Computed values

transition-state theory on r2SCAN+rVV10 gives the reaction Mo(CO)6 → Mo(CO)5* + CO at a full inhibitor layer of butyltrihydroxysilane (bound by Si(nBu)(OH)3 + NH2* → SiC4H11O3* + NH3; 3.4 per nm²) on amorphous Si₃N₄ surface with 4.3 NH₂ nm⁻² and 4.3 NH nm⁻² (1.16 nm² surface unit cell, gas-phase pressure of 10 Pa) (remark: not checked against measurements; from a constrained structure, not a true saddle; its edge-sharing tetrahedra may be unusually reactive; one patch of a glass that a learned potential made; the slab has a lower form; with estimated vibrations) a log10 of the attempt frequency for reaction from the adsorbed state in s⁻¹ at 250 °C of 12.2 and a log10 of the rate constant from the adsorbed state in s⁻¹ at 250 °C of -27.2. transition-state theory on r2SCAN+rVV10 predicts that the reaction MoO2Cl2 → MoOCl* + O* + Cl* (in which further bonds part too) on clean Ru(0001) surface (1.01 nm² surface unit cell, gas-phase pressure of 10 Pa) (remark: this method missed its lab check on sticking probabilities; a higher saddle may lie on the way; the adsorbed molecule has a nearly broken bond; the saddle may be that of another motion; with estimated vibrations) has a log10 of the attempt frequency for reaction from the adsorbed state in s⁻¹ at 250 °C of 13.2 and a log10 of the rate constant from the adsorbed state in s⁻¹ at 250 °C of 7.1. transition-state theory on r2SCAN+rVV10 predicts that the reaction O-[C4H12NSi]* + HfCp(NMe2)3 → O-Hf(C5H5)(NMe2)2* + [C4H12NSi]NMe2 (HfCp(NMe2)3 = (cyclopentadienyl)tris(dimethylamido)hafnium) at a full inhibitor layer of bis(dimethylamino)dimethylsilane (bound by SiMe2(NMe2)2 + H* → SiC4H12N* + C2H7N; 1.7 per nm²), less one molecule per cell, on a-HfO₂ with a surface OH coverage of 6.7 per nm² (1.19 nm² surface unit cell, gas-phase pressure of 10 Pa) (remark: not checked against measurements; from a constrained structure, not a true saddle; one patch of a glass that a learned potential made; with estimated vibrations) has a log10 of the attempt frequency for reaction from the adsorbed state in s⁻¹ at 250 °C of 8.1 and a log10 of the rate constant from the adsorbed state in s⁻¹ at 250 °C of -10.7. transition-state theory on r2SCAN+rVV10 gives the reaction [C6H17N2Si]* + MoO2(acac)2 → acac* + [C6H17N2Si]MoO2(acac)* (MoO2(acac)2 = bis(acetylacetonato)dioxomolybdenum) at a full inhibitor layer of bis(dimethylamino)dimethylsilane (bound by SiMe2(NMe2)2 → SiC6H17N2* + ½ H2; 2.0 per nm²) on clean Mo(110) surface (1.54 nm² surface unit cell, gas-phase pressure of 10 Pa) (remark: not checked against measurements; from a constrained structure, not a true saddle; the adsorbed precursor is ionized, so this holds only at about one per cell; with estimated vibrations) a log10 of the attempt frequency for reaction from the adsorbed state in s⁻¹ at 250 °C of 9.4 and a log10 of the rate constant from the adsorbed state in s⁻¹ at 250 °C of -24.3. transition-state theory on r2SCAN+rVV10 predicts that the reaction [C6H3N3]H* + RuO4 → [C6H3N3]ORuO2(OH)* at a full inhibitor layer of benzotriazole (bound by benzotriazole → C6H4N3* + ½ H2; 5.0 per nm²), less one molecule per cell, on clean (100) surface of TiN (1.78 nm² surface unit cell, gas-phase pressure of 10 Pa) (remark: not checked against measurements; the adsorbed precursor is ionized, so this holds only at about one per cell; with estimated vibrations) has a log10 of the attempt frequency for reaction from the adsorbed state in s⁻¹ at 250 °C of 11.7 and a log10 of the rate constant from the adsorbed state in s⁻¹ at 250 °C of 2.0. transition-state theory on r2SCAN+rVV10 predicts that the reaction Hf(NMe2)4 → C8H23HfN4* + H* (by C-H scission; Hf(NMe2)4 = tetrakis(dimethylamido)hafnium) at a full inhibitor layer of butylphosphonic acid (bound by BuPO3H2 → PC4H10O3* + ½ H2; 5.4 per nm²), less one molecule per cell, on clean Cu(111) surface (1.48 nm² surface unit cell, gas-phase pressure of 10 Pa) (remark: not checked against measurements; a surface atom is drawn up, over an unknown barrier; from a constrained structure, not a true saddle; the inhibitors move aside, over an unknown barrier; the reference layer relaxed to a lower form; with estimated vibrations) has a log10 of the attempt frequency for reaction from the adsorbed state in s⁻¹ at 250 °C of 9.9 and a log10 of the rate constant from the adsorbed state in s⁻¹ at 250 °C of -21.4. transition-state theory on r2SCAN+rVV10 gives the reaction AlMe2(OiPr) → AlC4H10O* + CH3* (AlMe2(OiPr) = isopropoxodimethylaluminium) on a-SiO₂ with a surface OH coverage of 4.1 per nm² (1.45 nm² surface unit cell, gas-phase pressure of 10 Pa) (remark: this method missed its lab check on sticking probabilities; one patch of a glass that a learned potential made; the adsorbed and transition states count from slightly different forms of the surface; the slab has a lower form; with estimated vibrations) a log10 of the attempt frequency for reaction from the adsorbed state in s⁻¹ at 250 °C of 13.1 and a log10 of the rate constant from the adsorbed state in s⁻¹ at 250 °C of -22.3. transition-state theory on r2SCAN+rVV10 gives the reaction HfCl4 → HfCl3* + Cl* at a full inhibitor layer of bis(dimethylamino)dimethylsilane (bound by SiMe2(NMe2)2 → SiC4H12N* + C2H6N*; 1.3 per nm²), less one molecule per cell, on clean W(110) surface (1.48 nm² surface unit cell, gas-phase pressure of 10 Pa) (remark: not checked against measurements; with estimated vibrations) a log10 of the attempt frequency for reaction from the adsorbed state in s⁻¹ at 250 °C of 13.1 and a log10 of the rate constant from the adsorbed state in s⁻¹ at 250 °C of 10.8.